the asymmetric 52.2° grain boundary (3 -4 0)/(2 -11 10) (Σ75) in fcc Rh by r2SCAN + Landauer transport (remark: this method missed its lab check) → area-normalized resistance 0.414 fΩ m², mean probability of electron backscattering into the (3 -4 0) grain for incidence from that grain 49.3 %, mean probability of electron backscattering into the (2 -11 10) grain for incidence from that grain 48.8 %, conductance per area from the Landauer formula 1.186 ×10¹⁵ S/m²
the Σ53 (6-41)[11-2] symmetric tilt grain boundary in bcc Mo by r2SCAN + Landauer transport (remark: this method missed its lab check; may not be converged) → area-normalized resistance 0.795 fΩ m², ⟨R⟩, average electron reflection probability 48.6 %, conductance per area from the Landauer formula 0.6112 ×10¹⁵ S/m²
fcc Rh(111) / 4 atomic planes of fcc Al(111) / fcc Rh(111) junction, listed from the bottom up, strained by up to 3.2%, close-packed rows parallel, the two leads aligned by PBEsol + Landauer transport (remark: the same calculation in r2SCAN missed its lab check on sharp joins of pure metals; an idealized interface) → area-normalized resistance 0.928 fΩ m², ⟨R⟩, average electron reflection probability 66.8 %, conductance per area from the Landauer formula 0.7200 ×10¹⁵ S/m²
the Al-terminated θ-CuAl2(110) / 11.5 F atoms per nm² / Al2-terminated θ-CuAl2(110) junction, listed from the bottom up, close-packed rows parallel by LAK + Landauer transport (remark: the same calculation in r2SCAN missed its lab check on sharp joins of pure metals; an idealized interface; may not be converged; a lower structure may exist) → area-normalized resistance 10.9 fΩ m², ⟨R⟩, average electron reflection probability 90.6 %, conductance per area from the Landauer formula 0.08314 ×10¹⁵ S/m²
fcc Cu(111)/NaCl-type ZrN(001) (4 atomic layers)/fcc Cu(111) stack, listed from the bottom up, matched at 15:8:15 surface cells, strained by up to 1.7%, close-packed rows parallel, the two leads aligned by LAK + Landauer transport (remark: the same calculation in r2SCAN missed its lab check on sharp joins of pure metals; an idealized interface) → area-normalized resistance 3.41 fΩ m², ⟨R⟩, average electron reflection probability 79.2 %, conductance per area from the Landauer formula 0.2322 ×10¹⁵ S/m²
two MnP-type NiSi(010) electrodes joined by 7 H atoms per nm², listed from the bottom up, close-packed rows parallel by r2SCAN + Landauer transport (remark: this method missed its lab check on sharp joins of pure metals; an idealized interface; a lower structure may exist) → area-normalized resistance 0.408 fΩ m², ⟨R⟩, average electron reflection probability 18.5 %, conductance per area from the Landauer formula 0.4542 ×10¹⁵ S/m²
(30-32)[1-210] symmetric tilt grain boundary of hcp Ru by r2SCAN + Landauer transport (remark: this method missed its lab check) → area-normalized resistance 0.684 fΩ m², ⟨R⟩, average electron reflection probability 51.4 %, conductance per area from the Landauer formula 0.7511 ×10¹⁵ S/m²
asymmetric 41.0° grain boundary (1 -11 7)/(3 -3 1) (Σ57) in CsCl-type NiAl by PBEsol + Landauer transport (remark: the same calculation in r2SCAN missed its lab check on pure metals' clean boundaries; a form of nearly equal energy has another resistance) → area-normalized resistance 0.988 fΩ m², mean probability of electron backscattering into the (1 -11 7) grain for incidence from that grain 50.2 %, mean probability of electron backscattering into the (3 -3 1) grain for incidence from that grain 51.1 %, conductance per area from the Landauer formula 0.5123 ×10¹⁵ S/m²
the fcc Ir(111) / C40 VSi2(0001) junction, listed from the bottom up, matched at 3:1 surface cells, strained by up to 2%, close-packed rows parallel by LAK + Landauer transport (remark: the same calculation in r2SCAN missed its lab check on sharp joins of pure metals; an idealized interface) → area-normalized resistance 2.40 fΩ m², mean electron reflection probability for incidence from the lower Ir 87.2 %, ⟨R⟩ from the top VSi2 side 31.3 %, conductance per area from the Landauer formula 0.2472 ×10¹⁵ S/m²
Σ83 (735)[11-2] symmetric tilt grain boundary in fcc Cu by LAK + Landauer transport (remark: the same calculation in r2SCAN missed its lab check) → area-normalized resistance 0.202 fΩ m², ⟨R⟩, average electron reflection probability 18.7 %, conductance per area from the Landauer formula 0.9224 ×10¹⁵ S/m²
the Σ3 (110)/(114)[1-10] asymmetric tilt grain boundary in CsCl-type IrAl by PBEsol + Landauer transport (remark: the same calculation in r2SCAN missed its lab check on pure metals' clean boundaries) → area-normalized resistance 9.33 fΩ m², mean probability of electron backscattering into the (110) grain for incidence from that grain 75.0 %, mean probability of electron backscattering into the (114) grain for incidence from that grain 75.7 %, conductance per area from the Landauer formula 0.08079 ×10¹⁵ S/m²
Σ25 (534)[11-2] symmetric tilt grain boundary in rock-salt TiN by r2SCAN + Landauer transport (remark: this method missed its lab check on pure metals' clean boundaries; may not be converged) → area-normalized resistance 1.10 fΩ m², ⟨R⟩, average electron reflection probability 59.0 %, conductance per area from the Landauer formula 0.5370 ×10¹⁵ S/m²
fcc-Cu(111)/C11b-Re2Al(103) interface, listed from the bottom up, matched at 18:5 surface cells, strained by up to 1.5%, each crystal's close-packed rows turned from the last one's by 3° by r2SCAN + Landauer transport (remark: this method missed its lab check on sharp joins of pure metals; an idealized interface; it has moments that may be an artifact) → area-normalized resistance 1.40 fΩ m², mean electron reflection probability for incidence from the lower Cu 66.4 %, ⟨R⟩ from the top Re2Al side 38.1 %, conductance per area from the Landauer formula 0.3738 ×10¹⁵ S/m²
asymmetric 43.2° grain boundary (5 -8 4)/(-10 -2 1) (Σ35) in L12 Al3Li by r2SCAN + Landauer transport (remark: this method missed its lab check on pure metals' clean boundaries; a form of nearly equal energy has another resistance) → area-normalized resistance 0.856 fΩ m², ⟨R⟩, average electron reflection probability 43.8 %, conductance per area from the Landauer formula 0.5125 ×10¹⁵ S/m²
the Σ29 (423)[11-2] symmetric tilt grain boundary in fcc Ir by PBEsol+SOC + Landauer transport (remark: the same calculation in r2SCAN missed its lab check) → area-normalized resistance 0.571 fΩ m², ⟨R⟩, average electron reflection probability 51.7 %, conductance per area from the Landauer formula 0.9055 ×10¹⁵ S/m²
Σ13 (510)[001] symmetric tilt grain boundary in bcc W by PBEsol + Landauer transport (remark: the same calculation in r2SCAN missed its lab check) → area-normalized resistance 0.733 fΩ m², ⟨R⟩, average electron reflection probability 41.3 %, conductance per area from the Landauer formula 0.5630 ×10¹⁵ S/m²
Σ57 (445)[1-10] symmetric tilt grain boundary in fcc Al by r2SCAN + Landauer transport (remark: this method missed its lab check) → area-normalized resistance 0.292 fΩ m², ⟨R⟩, average electron reflection probability 28.9 %, conductance per area from the Landauer formula 0.9920 ×10¹⁵ S/m²
the bcc W(110) / CsCl-type RuSi(110) junction, listed from the bottom up, matched at 11:6 surface cells, strained by up to 2.1%, each crystal's close-packed rows turned from the last one's by 9° by PBEsol+SOC + Landauer transport (remark: the same calculation in r2SCAN missed its lab check on sharp joins of pure metals; an idealized interface) → area-normalized resistance 4.26 fΩ m², mean electron reflection probability for incidence from the lower W 80.0 %, ⟨R⟩ from the top RuSi side 56.3 %, conductance per area from the Landauer formula 0.1601 ×10¹⁵ S/m²
the Σ17 (530)[001] symmetric tilt grain boundary in fcc Au by LAK + Landauer transport (remark: the same calculation in r2SCAN missed its lab check) → area-normalized resistance 0.157 fΩ m², ⟨R⟩, average electron reflection probability 12.3 %, conductance per area from the Landauer formula 0.7861 ×10¹⁵ S/m²
the Σ13 (320)[001] symmetric tilt grain boundary in fcc Ag by LAK + Landauer transport (remark: the same calculation in r2SCAN missed its lab check) → area-normalized resistance 0.113 fΩ m², ⟨R⟩, average electron reflection probability 9.23 %, conductance per area from the Landauer formula 0.8167 ×10¹⁵ S/m²
the hcp Ru(0001) / 7.3 C atoms per nm² / CsCl-type NiAl(110) junction, listed from the bottom up, matched at 13:7 surface cells, strained by up to 1.1%, close-packed rows parallel by r2SCAN + Landauer transport (remark: this method missed its lab check on sharp joins of pure metals; an idealized interface; a lower structure may exist) → area-normalized resistance 0.947 fΩ m², mean electron reflection probability for incidence from the lower Ru 65.8 %, ⟨R⟩ from the top NiAl side 43.8 %, conductance per area from the Landauer formula 0.5782 ×10¹⁵ S/m²
the hcp Ru(0001) / CrB-type ZrAl(001) junction, listed from the bottom up, matched at 8:3 surface cells, strained by up to 2.8%, each crystal's close-packed rows turned from the last one's by 9° by PBEsol + Landauer transport (remark: the same calculation in r2SCAN missed its lab check on sharp joins of pure metals; an idealized interface) → area-normalized resistance 2.54 fΩ m², mean electron reflection probability for incidence from the lower Ru 85.3 %, ⟨R⟩ from the top ZrAl side 37.5 %, conductance per area from the Landauer formula 0.2417 ×10¹⁵ S/m²
Σ3 (55-1)/(117)[1-10] asymmetric tilt grain boundary in fluorite NiSi2 by PBEsol + Landauer transport (remark: the same calculation in r2SCAN missed its lab check on pure metals' clean boundaries) → area-normalized resistance 3.07 fΩ m², mean probability of electron backscattering into the (55-1) grain for incidence from that grain 64.5 %, mean probability of electron backscattering into the (117) grain for incidence from that grain 62.8 %, conductance per area from the Landauer formula 0.2070 ×10¹⁵ S/m²
substitutional Al on the Ru site at the 52.2° Σ75 (3 -4 0)/(2 -11 10) asymmetric grain boundary in CsCl-type RuAl, lowest arrangement found, 5.99 antisite atoms per nm² by r2SCAN + Landauer transport (remark: this method missed its lab check on pure metals' clean boundaries; a lower structure may exist; may depend on the cell's size) → area-normalized resistance 2.70 fΩ m², mean probability of electron backscattering into the (3 -4 0) grain for incidence from that grain 78.5 %, mean probability of electron backscattering into the (2 -11 10) grain for incidence from that grain 78.6 %, conductance per area from the Landauer formula 0.2913 ×10¹⁵ S/m²
asymmetric 48.2° grain boundary (5 -7 1)/(-1 -1 1) (Σ15) in fluorite PtAl2 by LAK + Landauer transport (remark: the same calculation in r2SCAN missed its lab check on pure metals' clean boundaries; a form of nearly equal energy has another resistance) → area-normalized resistance 1.03 fΩ m², mean probability of electron backscattering into the (5 -7 1) grain for incidence from that grain 48.0 %, mean probability of electron backscattering into the (-1 -1 1) grain for incidence from that grain 49.1 %, conductance per area from the Landauer formula 0.4706 ×10¹⁵ S/m²
Σ9 (111)/(-1-15)[1-10] asymmetric tilt grain boundary in rock-salt TaC by r2SCAN + Landauer transport (remark: this method missed its lab check on pure metals' clean boundaries; may not be converged) → area-normalized resistance 2.62 fΩ m², mean probability of electron backscattering into the (111) grain for incidence from that grain 75.3 %, mean probability of electron backscattering into the (-1-15) grain for incidence from that grain 72.3 %, conductance per area from the Landauer formula 0.2820 ×10¹⁵ S/m²
bcc W(110) / C11b MoSi2(110) junction, listed from the bottom up, matched at 10:4 surface cells, strained by up to 0.6%, each crystal's close-packed rows turned from the last one's by 4° by r2SCAN + Landauer transport (remark: this method missed its lab check on sharp joins of pure metals; an idealized interface; sensitive to the cell, as the crystal has few channels) → area-normalized resistance 12.0 fΩ m², mean electron reflection probability for incidence from the lower W 92.7 %, ⟨R⟩ from the top MoSi2 side 48.5 %, conductance per area from the Landauer formula 0.05864 ×10¹⁵ S/m²
the bcc Mo(110) / 3 atomic planes of N-terminated rock-salt TiN(111) / hcp Ru(0001) junction, listed from the bottom up, matched at 14:12:15 surface cells, strained by up to 3.8%, each crystal's close-packed rows turned from the last one's by 0° then 19° by LAK + Landauer transport (remark: the same calculation in r2SCAN missed its lab check on sharp joins of pure metals; an idealized interface) → area-normalized resistance 3.51 fΩ m², mean electron reflection probability for incidence from the lower Mo 79.6 %, mean electron reflection probability for incidence from the upper Ru 86.0 %, conductance per area from the Landauer formula 0.2359 ×10¹⁵ S/m²
the CsCl-type RuAl(110) / Si-terminated fluorite CoSi2(111) junction, listed from the bottom up, strained by up to 2.1%, each crystal's close-packed rows turned from the last one's by 9° by r2SCAN + Landauer transport (remark: this method missed its lab check on sharp joins of pure metals; an idealized interface; it has moments that may be an artifact) → area-normalized resistance 1.78 fΩ m², average reflection probability for electrons incident from the lower RuAl 73.6 %, ⟨R⟩ from the top CoSi2 side 55.5 %, conductance per area from the Landauer formula 0.3619 ×10¹⁵ S/m²
the hcp Ru(0001) / Lu-terminated C15 Al2Lu(111) junction, listed from the bottom up, matched at 4:1 surface cells, strained by up to 0.4%, close-packed rows parallel by LAK + Landauer transport (remark: the same calculation in r2SCAN missed its lab check on sharp joins of pure metals; an idealized interface; may not be converged) → area-normalized resistance 2.66 fΩ m², mean electron reflection probability for incidence from the lower Ru 84.6 %, ⟨R⟩ from the top Al2Lu side 51.5 %, conductance per area from the Landauer formula 0.2557 ×10¹⁵ S/m²
bcc Ta(110) / bcc Mo(110) junction, listed from the bottom up, strained by up to 2.4%, close-packed rows parallel by PBEsol + Landauer transport (remark: the same calculation in r2SCAN missed its lab check; an idealized interface) → area-normalized resistance 0.666 fΩ m², mean electron reflection probability for incidence from the lower Ta 59.3 %, mean electron reflection probability for incidence from the upper Mo 37.4 %, conductance per area from the Landauer formula 0.7265 ×10¹⁵ S/m²
hcp Os twin boundary with twin plane (21-31) by LAK + Landauer transport (remark: the same calculation in r2SCAN missed its lab check) → area-normalized resistance 1.40 fΩ m², ⟨R⟩, average electron reflection probability 62.2 %, conductance per area from the Landauer formula 0.4431 ×10¹⁵ S/m²